Crystal	Theory	Stretched Ta-N bond length in the TS geometry (bond breaking) [Å]	Imaginary frequency of the transition state (magnitude, rigid slab) [cm^-1]	q_Bader(ads) at the TS [e]	Change in forward activation energy on including zero-point energy [eV]
fragmentation Ta(NH₃)I₄(a) → TaI₄(a) + NH₃(a) on (101̄1)-oriented ε-TaN with nitrogen termination	rev-vdW-DF2	3.25	147	-0.37	-0.07